{"compound": "alpha-quartz SiO2", "space_group": "P3221", "system": "K migration by the interstitial mechanism, path: the lowest for long-range travel along one line, charge +1", "method": "PBEsol", "remark": "not checked against measurements", "migration barrier [eV]": 0.05}
{"compound": "pair of neutral Pd and I atoms in vacuum", "system": "lowest state found, impact parameter b = 0, vs. Ecm", "method": "scalar-relativistic MP2", "remark": "not checked against measurements", "classical turning point at 1 eV [Å]": 1.951, "classical turning point at 3 eV [Å]": 1.855, "classical turning point at 10 eV [Å]": 1.684, "classical turning point at 30 eV [Å]": 1.479, "classical turning point at 100 eV [Å]": 1.222}
{"compound": "amorphous HfO₂ surface with OH at an areal density of 6.7 nm⁻²", "system": "C atom (bonded to 3 H and C; one of 3 alike) of intact adsorbed GaEt3, at a coverage of 0.84/nm²", "method": "HSE06 ΔSCF on r2SCAN+rVV10 geometries", "remark": "not checked against measurements; one small patch, and a learned potential made the glass", "C 1s binding energy shift relative to C bonded to 3 H and C in gas-phase GaEt3 [eV]": -1.50}
{"compound": "amorphous InGaZnO₄ with a low mass density of 4.75 g cm⁻³", "system": "O atom (bonded to 1 In, 1 Ga and 1 Zn; 3.37 Å from the defect) at an O vacancy holding one H (charge +1; as H on metal; the missing O was bonded to 3 In; nearest metals In at 2.2 Å, In at 2.2 Å, In at 3.0 Å, Zn at 3.2 Å and In at 3.7 Å)", "method": "r2SCAN", "remark": "such values missed their lab check; a learned potential made the glass", "electric quadrupole coupling constant C_Q of the O-17 nucleus [MHz]": 5.86, "quadrupolar asymmetry parameter ηQ": 0.64}
{"compound": "NH₂/NH-terminated amorphous Si₃N₄ (4.3 NH₂/nm², 4.3 NH/nm²)", "system": "reaction [C2H2N3]* + Ru(tmm)(CO)3 → [C2H2N3]Ru(tmm)(CO)2* + CO (Ru(tmm)(CO)3 = tricarbonyl(trimethylenemethane)ruthenium) at a full inhibitor layer of 1,2,4-triazole (bound by triazole + NH2* → C2H2N3* + NH3; 3.4 per nm²), less one molecule per cell,, 1.16 nm² periodic slab model", "method": "rev-vdW-DF2//r2SCAN+rVV10", "remark": "not checked against measurements; its edge-sharing tetrahedra may be unusually reactive; one patch of a glass that a learned potential made; the slab has a lower form", "E(adsorbed products) − E(separated reactants) [eV]": 0.28}
{"compound": "gaseous Sb(NMe2)3", "system": "name: tris(dimethylamido)antimony", "method": "B2GP-PLYP-D3(BJ)//ωB97X-D3(BJ)", "remark": "not checked against measurements", "IE_v [eV]": 7.40, "adiabatic IE [eV]": 7.08}
{"compound": "rutile SnO2", "space_group": "P42/mnm", "system": "Na on Sn's site, charge -3", "method": "r2SCAN", "Na off-site displacement Δr [Å]": 0.00}
{"compound": "clean TiN (100) facet", "system": "reaction [C5H7O2]* + Mo(NtBu)2(NMe2)2 → NMe2* + [C5H7O2]Mo(NtBu)2(NMe2)* (Mo(NtBu)2(NMe2)2 = bis(tert-butylimido)bis(dimethylamido)molybdenum) at a full inhibitor layer of acetylacetone (enol) (bound by Hacac → C5H7O2* + ½ H2; 3.4 per nm²), surface cell area 1.78 nm², p = 10 Pa", "method": "transition-state theory on rev-vdW-DF2//r2SCAN+rVV10", "remark": "not checked against measurements; from a constrained structure, not a true saddle; its electronic state is in doubt; with estimated vibrations", "log10 k_fwd (k_fwd in s⁻¹, adsorbed reactant) at 250 °C": -43.2}
{"compound": "Si₂N₂O on Si(001)", "system": "Si dangling bond (backed by three Si, a centre of the Pb family) near the interface, 0.8 Å into the Si from interface 1, total charge 0, reaction: Si-H + H2O → Si-OH + H2", "method": "r2SCAN+rVV10 + transition-state theory with a kT/h prefactor", "remark": "one path at one site in one model; the bonds that change differ from those named; not checked against measurements", "decadic logarithm of the forward rate constant in 1/s, corrected for zero-point energy, at 125 °C": -12.3, "decadic logarithm of the forward rate constant in 1/s, corrected for zero-point energy, at 400 °C": -1.8, "log10 kr (s⁻¹, ZPE-corrected, T = 125 °C)": -17.1, "log10 kr (s⁻¹, ZPE-corrected, T = 400 °C)": -4.6}
{"compound": "NiAl", "space_group": "No. 221", "system": "chromium on a nickel site at an antiphase domain boundary lying on (112), fault vector 1/2[11-1]", "method": "RPBE on r2SCAN geometries", "remark": "not checked against measurements", "segregation energy at the site closest to the fault plane (negative = bound) [eV]": -0.405}
{"compound": "the aqueous oxidation of the Si-Si bond of Si(OH)-Si at a corner of a ten-atom cage cut from silicon and capped with H, as on a (111) face (a cluster model of silicon) by peracetic acid", "system": "3 further explicit waters, etchant at 1 mol/L, multistep oxidation", "method": "B3LYP-D4/C-PCM", "remark": "this method missed its lab check", "ΔG at 25 °C from the lower to the upper of the two points defining the ωB97M-V barrier [kJ mol⁻¹]": 84.6}
{"compound": "amorphous Al2O3 with 7.2 OH per nm²", "system": "surface O atom (bonded to H and Al, and to Si of the adsorbate; donating an H bond to I; 0.3 Å below the adsorbate-free surface's top heavy atom) beside reacted SiI4 (split into I3Si (on O) and I (with no bond to the surface)), coverage 0.90 per nm²", "method": "r2SCAN on r2SCAN+rVV10 geometries", "remark": "one small patch, and a learned potential made the glass; the surface is metastable, as it has a lower form; other products may be lower", "ground-state q_Bader(O) [e]": -1.57, "final-state Bader charge of O, including the core-hole charge [e]": -0.96}
{"compound": "a-Ga-Zn-O (cation ratio Ga:Zn = 1:2)", "system": "O atom (bonded to 1 Ga and 2 Zn; 3.52 Å from the defect) at interstitial H (charge +1; as a hydroxyl; nearest metals Zn at 2.5 Å, Zn at 2.7 Å, Zn at 2.8 Å, Ga at 2.8 Å and Ga at 3.1 Å)", "method": "r2SCAN", "remark": "not checked against measurements; a learned potential made the glass; includes a lasting rearrangement of the glass; without the cell's charged background, about 0.2 eV higher per unit of positive charge; with the core hole its sign may differ", "initial-state contribution to the O 1s binding energy shift from the average over O atoms in the defect-free film [eV]": -0.64, "initial-state O 1s core-level shift (CLS) from the same atom's binding energy in the pristine structure [eV]": -0.14}
{"compound": "pristine Cu(111)", "system": "RuO4 adsorbed on a full inhibitor layer of benzenethiol (bound by PhSH → C6H5S* + ½ H2; 5.4 per nm²), surface cell area 1.48 nm², p = 10 Pa", "method": "transition-state theory on r2SCAN+rVV10", "remark": "not checked against measurements; the adsorbed precursor is ionized, so this holds only at about one per cell; with estimated vibrations", "log10 of the equilibrium fractional coverage by the intact molecule at 250 °C, ignoring reactions": -3.3}
{"compound": "additional Ru atom in BPSG containing three B and two P atoms for every 14 Si atoms", "system": "0 charge state, average over supercells", "method": "r2SCAN+rVV10 on r2SCAN geometries", "remark": "not checked against measurements; the glass is a bond-switching model", "energy barrier to migrate 10 Å from the most stable site [eV]": 1.84}
{"compound": "the (11-23)[1-100] symmetric tilt grain boundary in hcp Zr", "method": "r2SCAN", "remark": "a lower structure may exist", "closest Zr-Zr approach [Å]": 2.87}
{"compound": "free-standing (111) slab of polar orthorhombic (Pca21) ZrO₂ with 5 cation layers", "system": "polar axis [001], Cl-substituted surfaces, 1 O per 46 Å² on each face exchanged for 2 Cl apiece", "method": "r2SCAN+rVV10", "remark": "the same calculation in HSE06 missed its lab check; it may have no barrier to the lower form; only metastable; the k-mesh can miss a band edge", "bulk-referenced IP on the positive side of the polarization [eV]": 7.28, "ionisation energy I from bulk Ev at the surface with negative bound charge [eV]": 8.87}
{"compound": "Si(001)-(2×1)-H surface with the in-plane lattice strained −3.0% from its unstrained value", "system": "reaction Si3H8(g) + H* → SiH3* + Si2H6(g) (exchange with a surface group; the molecule's Si atom gives one of its own H atoms to the leaving group, and takes the surface's) at a surface Si atom, 2.22 nm² simulation cell", "method": "ωB97M-V//r2SCAN+rVV10", "remark": "not checked against measurements", "adsorption energy prior to reaction, negative for binding [eV]": -0.56, "E_rxn (separated products vs. separated reactants) [eV]": -0.27, "reaction energy ΔE, separated reactants → adsorbed products (before desorption) [eV]": -0.66, "energy required to desorb the gaseous product [eV]": 0.39}
{"compound": "a 5-layer stack of WSe2 in AbA BcB CaC AcA BaB stacking", "system": "sites lettered from the bottom, anions in capitals", "method": "optB86b-vdW", "remark": "not checked against measurements", "V_2 − V_1 (mean electrostatic potential at each layer's atoms, layers numbered from the bottom) [mV]": -41.1, "V_3 − V_2 (mean electrostatic potential at each layer's atoms, layers numbered from the bottom) [mV]": -50.0, "V_4 − V_3 (mean electrostatic potential at each layer's atoms, layers numbered from the bottom) [mV]": -0.1, "V_5 − V_4 (mean electrostatic potential at each layer's atoms, layers numbered from the bottom) [mV]": 40.3}
{"compound": "the gas-phase reaction SiMe3(NEt2) + HF → SiMe3F + HNEt2", "method": "ωB97M(2)//PBE0-D3(BJ)", "remark": "not checked against measurements; the barrier from the reactants' complex may be much higher", "ΔH^‡ at 298 K for one step, referenced to isolated reactants [kJ mol⁻¹]": 14.1}
{"compound": "vacancy of Sn beside a vacancy of S in free-standing monolayer 1T-SnS2", "method": "r2SCAN+rVV10", "remark": "depends on the cell's size; not checked against measurements", "formation energy when neutral (from α-Sn and α-S) [eV]": 4.46, "formation energy of the neutral defect under Sn-rich conditions [eV]": 3.77, "formation energy of the neutral defect under S-rich conditions [eV]": 3.08}
{"compound": "Mo", "space_group": "No. 229", "system": "bound vacancy–bromine pair, vacancies in thermal equilibrium, Br₂ partial pressure of 1 bar, neglecting compound formation", "method": "PBEsol on rescaled r2SCAN geometries", "remark": "not checked against measurements", "log10 of the bromine solubility (atoms per host atom) at 100 °C": -40.3, "log10 of the bromine solubility (atoms per host atom) at 400 °C": -24.0, "log10 of the bromine solubility (atoms per host atom) at 800 °C": -16.4}
{"compound": "hydrolytic Si–N scission mediated by aqueous H₃PO₄ in a Si(NH₂)₂(OH)-N(SiH₃)₂ cluster representing silicon nitride", "system": "3 additional explicit H₂O, etchant at 1 mol L⁻¹, associative reaction path", "method": "LC-ωPBE-D3(BJ)/SMD//B3LYP-D4", "remark": "this method missed its lab check; the change with temperature is unreliable; probably overstates the barrier, as another protonated group would leave first; ωB97M-V's Si-N barriers are far below those from measured etch rates", "lg(k/s⁻¹) per bond from Eyring theory at 80 °C and c(etchant) = 1 mol/L": 3.3, "lg(k/s⁻¹) per bond from Eyring theory at 160 °C and c(etchant) = 1 mol/L": 5.0}
{"compound": "gaseous NbO(OMe)2⁻", "system": "singlet, anion of: dimethoxooxoniobium", "method": "r2SCAN-D4//ωB97X-D3(BJ)", "electronic energy of the triplet state with respect to the singlet state [eV]": 0.30}